DFT results

NiPd2Te2(010) surface in Ibam | RPBE | RPBE adsorption energy of H: 0.53 eV | RPBE-calculated adsorption energy E_ads for OOH: 4.574 eV | RPBE-calculated ΔE_ads(H) − ΔE_ads(OOH): -4.05 eV